DFT results

Crystal, Space group, System, Functional, Result, experiment
Ag2In2SeS3, C2, -, HSE06, theoretical band gap 1.35 eV, -
ZrTiIr, I4mm, spin-orbit: if heavy, "Ziman's formula (on r²SCAN's electron-phonon coupling, with PBEsol's spin-orbit correction)", phonon-limited TCR at room temperature 0.369 % per K, -
magnesium gallium oxide, P21/c, -, r²SCANh, magnetic moment 0.00 μB/atom, -
fayalite (ferrous orthosilicate), -, -, r²SCANh, maximum magnetic moment on an individual atom 3.47 μ_B; saturation magnetisation μ_0M_s 0.00 T; E(lowest non-FM order) − E(FM) -18 meV per magnetic atom, "ordered moment = 3.9 μB (olivine, for Fe, Fe II site, neutron diffraction)"
cubic zirconium oxide sulfide, -, -, r2SCAN, elastic shear modulus 58 GPa; Young's modulus 154 GPa, -
Mo2Ga5 intermetallic, P4/mbm, -, r2SCAN, elastic shear modulus 75 GPa; Young's modulus 193 GPa, -
Cu2SiTe3, Cmc21, -, r²SCAN+rVV10, bulk modulus B0 61 GPa, -
Er2FeGe4 (erbium iron germanide), Amm2, -, r²SCAN+rVV10, mass per unit volume 8.57 g cm⁻³; E_compound − E_competing phases 33 meV per atom; Fermi-level density of states 0.39 per eV per atom, -
BaAu2SnS4 (barium gold tin sulfide), C2221, -, HSE06, highest Γ-point phonon frequency without LO–TO splitting (HSE06) 355 cm^-1; maximum IR mode intensity calculated with HSE06 239 km/mol per formula unit; total IR intensity per unit volume (HSE06) 7.02 km/mol per Å³; HSE06-calculated ratio of the strongest infrared line's strength to the summed strength of all lines 16 %; position of the strongest IR peak (HSE06) 337 cm^-1, -
UHSe, P-6m2, -, r2SCAN, magnetic moment 1.00 μB/atom, -
CuAl3P2Te2, P-4m2, (001) facet, r2SCAN, ionization energy 5.31 eV, -
AgHgAsO4, Fdd2, (010) facet, r2SCAN, surface energy 0.63 J/m², -
MgNiAs2O7, P21/c, -, r²SCAN+U, elastic shear modulus 52 GPa; Young's modulus 135 GPa, -
pseudobrookite iron(III) titanate, -, -, "r²SCAN+U with independent particles and r²SCAN+U's gap, at 589 nm", Δn at 589 nm (for hν < direct Eg) 0.037; refractive index at 589 nm (for photon energies below the direct gap) 2.56, -
CaZn7O8 (calcium zinc oxide), P3m1, (11-20) facet, r2SCAN, surface energy 0.93 J/m², -
LaAuO2, P63/mmc, -, HSE06, theoretical min. direct gap 3.87 eV; theoretical band gap with SOC 3.49 eV; mass per unit volume 7.90 g cm⁻³; E_compound − E_competing phases 25 meV per atom, -
SrSnI4, C2/m, -, "AMSET without the carriers' screening of phonons (r²SCAN's bands fitted to HSE06's, with spin-orbit coupling)", "S (AMSET, ne = 10¹⁹ cm⁻³, T = 900 K) -438 μV K⁻¹; polar optical phonon scattering rate of electrons in the pure crystal at 900 K 1033.7 per ps; fraction of electron scattering due to polar phonons in the pure crystal at 900 K 84 %; electrical conductivity σ calculated with AMSET for 10¹⁹ cm⁻³ electron doping at 900 K 3 S/cm", -
quadruple perovskite AgCu3V4O12, -, -, r²SCAN+U, elastic shear modulus 106 GPa; Young's modulus 276 GPa, -
Y2RhSi (yttrium rhodium silicide), Amm2, -, "phonons alone in r²SCAN, at 300 K", electron MFP at room temperature from r²SCAN 3.4 nm, -
Ba8O7 (barium oxide), Fm-3m, (100) facet, r²SCAN+rVV10, surface energy 0.43 J/m², -
BaGe2O5, Pbam, -, HSE06, theoretical band gap 2.96 eV, -
sodium chromium oxide, P63/mmc, -, r²SCAN+U, volume per atom 10.2 Å³ per atom, -
Fe7Al3 intermetallic, C2/m, -, "r²SCAN, with independent particles", "k (film, λ = 365 nm) 2.51; thin-film refractive index (n) at λ = 365 nm 2.08", -
indium pyrosilicate, P21/c, -, r2SCAN, "lattice contribution to the thermal conductivity along a at room temperature (Boltzmann transport, r2SCAN functional) 7.50 W/m·K; b-axis lattice thermal conductivity at room temperature from the Boltzmann transport equation with r2SCAN 6.26 W/m·K; c-axis lattice thermal conductivity at room temperature from the Boltzmann transport equation with r2SCAN 6.48 W/m·K; mean free path above which phonons carry half of the heat at room temperature (Boltzmann transport, r²SCAN) 49.4 nm; mean κ_lat at room temperature with no phonon–isotope scattering (r2SCAN phonon BTE) 6.83 W/m·K; τ_4ph⁻¹/τ_tot⁻¹ for heat-carrying modes (r2SCAN-BTE, T = 300 K) 7.4 %", -